DFT results

[GGA-PBEsol] MnCoB4 (Pmm2): lattice parameter a = 2.809 Å, unit cell dimension b = 4.338 Å, c = 3.743 Å
[GGA-PBEsol] MoSi2, slab cut parallel to the (001) plane, ~8 Å thick: lattice parameter a = 3.194 Å, nearest-neighbor distance averaged over all atoms = 2.524 Å, separation of the outermost nuclei along the surface normal = 6.269 Å
[r²SCAN] SrSi2 (P4132), As substituting for Si, 1 in 16: lattice parameter a = 6.566 Å, mean distance between the dopant and its 3 nearest neighbours = 2.519 Å, relative change in mean atomic volume = 1.050 %
[GGA-PBEsol] Mg2TiGeO6 (R3): lattice parameter a = 5.016 Å, c = 13.77 Å